{"formula": "HfCl3(NH2) → HfCl2(NH2) + Cl (gas phase)", "xc": "CCSD(T)//ωB97X-D3(BJ)", "remark": "not checked against measurements", "BDE(0 K) [eV]": 5.24}
{"formula": "NiCl(NH2) → Ni(NH2) + Cl (gas phase)", "xc": "PBE0-D3(BJ)//ωB97X-D3(BJ)", "remark": "not checked against measurements", "BDE(0 K) [eV]": 4.28}
{"formula": "dissociation of gaseous Ru(NH2)2 into Ru(NH2) and NH2", "xc": "CCSD(T)//ωB97X-D3(BJ)", "remark": "not checked against measurements; a ground state's spin is unsure", "BDE(0 K) [eV]": 3.23}
{"formula": "the gas-phase dissociation Mo(Me-amd)2 → Mo(Me-amd) + Me-amd", "case": "Me-amd: N,N'-dimethylacetamidinato", "xc": "ωB97M-V//ωB97X-D3(BJ)", "remark": "not checked against measurements", "BDE(0 K) [eV]": 4.81}
{"formula": "dissociation of gaseous GaCl(AsH3) into GaCl and AsH3", "xc": "r2SCAN-D4//ωB97X-D3(BJ)", "remark": "not checked against measurements", "BDE(0 K) [eV]": 0.12}
{"formula": "the gas-phase dissociation BCl3(NMe3) → BCl2(NMe3) + Cl", "xc": "r2SCAN-D4//ωB97X-D3(BJ)", "remark": "not checked against measurements", "BDE(0 K) [eV]": 4.76}
{"formula": "SiH2FCl → SiH2F + Cl (gas phase)", "xc": "B2GP-PLYP-D3(BJ)//ωB97X-D3(BJ)", "remark": "not checked against measurements", "BDE(0 K) [eV]": 4.82}
{"formula": "SiHF2I → SiF2I + H (gas phase)", "xc": "PBE0-D3(BJ)//ωB97X-D3(BJ)", "remark": "not checked against measurements", "BDE(0 K) [eV]": 3.75}
{"formula": "the gas-phase dissociation SiMe(NH2)3 → SiMe(NH2)2 + NH2", "xc": "PBE0-D3(BJ)//ωB97X-D3(BJ)", "remark": "not checked against measurements", "BDE(0 K) [eV]": 4.56}
{"formula": "the gas-phase dissociation SnCl2(NMe3) → SnCl(NMe3) + Cl", "xc": "PBE0-D3(BJ)//ωB97X-D3(BJ)", "remark": "not checked against measurements", "BDE(0 K) [eV]": 4.13}
{"formula": "CFBrI2 → CFBrI + I (gas phase)", "xc": "B2GP-PLYP-D3(BJ)//ωB97X-D3(BJ)", "remark": "not checked against measurements", "BDE(0 K) [eV]": 1.84}
{"formula": "gas-phase dissociation SnMe3(NSi2H6) → SnMe2(NSi2H6) + CH3", "xc": "B2GP-PLYP-D3(BJ)//ωB97X-D3(BJ)", "remark": "not checked against measurements", "BDE(0 K) [eV]": 2.91}
{"formula": "gas-phase dissociation MoCp(CO)2 → Mo(CO)2 + Cp", "xc": "r2SCAN-D4//ωB97X-D3(BJ)", "remark": "not checked against measurements; a ground state's spin is unsure", "BDE(0 K) [eV]": 4.20}
{"formula": "the gas-phase dissociation TaCl4 → TaCl3 + Cl", "xc": "CCSD(T)//ωB97X-D3(BJ)", "remark": "not checked against measurements; a ground state's spin is unsure", "BDE(0 K) [eV]": 4.26}
{"formula": "RhBr3 → RhBr2 + Br (gas phase)", "xc": "r2SCAN-D4//ωB97X-D3(BJ)", "remark": "not checked against measurements; a ground state's spin is unsure", "BDE(0 K) [eV]": 1.99}
{"formula": "dissociation of gaseous Pt(CO)2(PF3) into Pt(CO)2 and PF3", "xc": "r2SCAN-D4//ωB97X-D3(BJ)", "remark": "not checked against measurements", "BDE(0 K) [eV]": 1.21}